At the r²SCAN level, orthorhombic Ba3Pd4As4 (Pmmm) shows an absorption of a small sphere in water (400 to 700 nm) of 17 μm²/μm³ and an absorption of a small sphere in water (700 to 1350 nm) of 9.6 μm²/μm³.
According to r2SCAN+U, monoclinic Ba2Tb2Co4O11 (P2) has a unscreened plasma energy of free electrons of 1.89 eV, a least unscreened plasma energy over polarisations of 0.23 eV, a lowest plasmon of 21.95 eV, a sunlight absorbed by an opaque piece of 75 %, a daylight through a 10 nm film of 65 % and a width of hyperbolic range of 0.49 eV.
According to r²SCAN, hexagonal Y5Pb3 (P63/mcm) has a mean Bader charge (Y) of 1.34 e and a mean Bader charge (Pb) of -2.23 e.
At the r²SCAN level, Ni2Cu8Zn (C2/m) shows a colour CIELAB (L*) of 84, a colour CIELAB (a*) of 0.00, a colour CIELAB (b*) of 4 and a colour CIELAB (C*) of 4.
At the r²SCAN level, VIrSn (F-43m) shows an electron effective mass of 0.51 m_e.
At the r²SCAN level, Sc3Ni2IrAl3 (P-62m) shows an interband ε2 (0.5 eV) of 89, an interband ε2 (0.75 eV) of 70, an interband ε2 (1 eV) of 29, an interband ε2 (1.25 eV) of 17, an interband ε2 (1.5 eV) of 21 and an interband ε2 (2 eV) of 20.
According to r²SCAN, orthorhombic CaUS3 (Pnma) has a nearest neighbours (U–S) of 2.73 Å and a nearest neighbours (Ca–S) of 2.81 Å.
At the HSE06 level, triclinic NaPb2VF8 (P-1) shows a sizes of the largest moments within atomic spheres (V) of 1.54 μB.
At the r2SCAN+U shifted to the HSE06 gap level, orthorhombic CsFeF3 (Cmmm) shows an onset of direct absorption at 1 per μm of 6.22 eV, a calculated onset above band gap of 2.04 eV, an onset of direct absorption at 10 per μm of 6.30 eV, a direct absorption at 589 nm of 0.00 per μm and an efficiency of an ideal solar cell 0.5 μm thick by direct absorption of 0.0 %.
At the r²SCAN level, cubic NbW2Mo (F-43m) shows a calculated band gap with spin-orbit coupling of 0.00 eV.
At the r²SCAN level, orthorhombic KHf2N3 (Cmcm) shows an electron density of states mass of 0.78 m_e, an effective density of conduction states at 300 K of 1.7e+19 per cm³, a distance to the next conduction band of 1.98 eV, a hole mass of 1.2 m_e, a hole density of states mass of 4.3 m_e and an effective density of valence states at 300 K of 2.3e+20 per cm³.
At the r²SCAN level, trigonal YHfIrO6 (P-31c) shows an energy above hull of 95 meV/atom, a cohesive energy of 6.44 eV/atom, a density of 7.91 g/cm³ and a formation energy with spin-orbit coupling of -2.605 eV/atom.
At the r²SCAN level, Fe3Co2 (P4/mmm) shows a colour CIELAB (L*) of 77, a colour CIELAB (a*) of 1, a colour CIELAB (b*) of 1 and a colour CIELAB (C*) of 1.
At the r²SCAN level, orthorhombic Ta3WB4 (Amm2) shows a resistivity times mean free path along worst axis of 15.1 ×10⁻¹⁶ Ω m².
According to r²SCAN, monoclinic OsSbS (P21/c) has an electrons per atom (filled shells, S 3p) of 4.3 and a band centre from the valence band top (filled shells, S 3p) of -5.01 eV.
At the r2SCAN+rVV10 level, monoclinic YAt2Br (C2/m) shows an energy above hull of 15 meV/atom, a density of 5.72 g/cm³ and a formation energy with spin-orbit coupling of -1.482 eV/atom.